Simulation summary

Calculations on atomic B adsorbed on Al-terminated γ-TiAl(110) with rev-vdW-DF2 yield a nearest surface Al distance from adsorbate B of 2.12 Å and a nearest surface Ti distance from adsorbate B of 2.13 Å.